r2SCAN with HSE06 band edges predicts that interstitial Si in 15R-SiC (R3m) (in the growth that favours it most) (remark: further charges may be stable) has an E_f(q = +4, E_F = E_VBM) of 2.53 eV, an E_f(q = +3, E_F = E_VBM) of 3.96 eV, an E_f(q = +2, E_F = E_VBM) of 4.92 eV and an E_f(q = 0, E_F = E_VBM) of 9.79 eV.
r2SCAN with HSE06 band edges gives the O_i defect in BaZn2O3 (Immm, #71) (in the growth limit that most favours this defect) (remark: further charges may be stable) a formation energy with the Fermi level at midgap of 2.39 eV.
DFT-r2SCAN gives AgCu2PS4 (Pmn21, #31) a nearest-neighbour bond length d(P–S) of 2.08 Å, a nearest-neighbour bond length d(Cu–S) of 2.28 Å and a nearest-neighbour bond length d(Ag–S) of 2.51 Å.
r2SCAN with HSE06 band edges predicts that the Vac_Al defect in Al2MoO6 (P42/mnm, #136) (in the growth limit that most favours this defect) has an E_f(q = +1, E_F = E_VBM) of 4.15 eV, an E_f(q = 0, E_F = E_VBM) of 5.30 eV, an E_f(q = -1, E_F = E_VBM) of 5.77 eV, an E_f(q = -2, E_F = E_VBM) of 6.18 eV and an E_f(q = -3, E_F = E_VBM) of 6.92 eV.
DFT-HSE06 gives the Ta_Hf–In_Hf pair in monoclinic hafnium(IV) oxide a pair binding energy for In_Hf[0] + Ta_Hf[+] -> (In_Hf–Ta_Hf)[+] (positive means attraction) of 0.08 eV, a pair binding energy for In_Hf[−] + Ta_Hf[+] -> (In_Hf–Ta_Hf)[0] (positive means attraction) of 0.31 eV, a pair binding energy for In_Hf[−] + Ta_Hf[0] -> (In_Hf–Ta_Hf)[−] (positive means attraction) of 0.09 eV and a pair binding energy for In_Hf[−] + Ta_Hf[−] -> (In_Hf–Ta_Hf)[2−] (positive means attraction) of -0.12 eV.
DD-RSH-CAM gives the K_Ba defect in BaGeSi3O9 (P-6c2, #188) (remark: further charges may be stable) a trap level E_t − E_v (−/0) of 2.29 eV and a trap depth E_c − E_t (−/0) of 6.15 eV.
DFT-r2SCAN gives a CuCd2(PO4)2(100) slab (P-1, #2) (a half layer of Cu termination above O) an unoccupied surface-state position below the conduction band edge of 0.58 eV and a directionally averaged tensile surface stress of 0.7 N/m.
r2SCAN with HSE06 band edges predicts that interstitial H in LiC2O2 (C2/m) has a trap level E_t − E_v (−/+) of 2.05 eV and a trap depth E_c − E_t (−/+) of 1.65 eV.